First-principles data

## BiIn3Se6 (010) (space group P21/m), 4.1 Å thick film
PBEsol results
electron affinity: 4.15 eV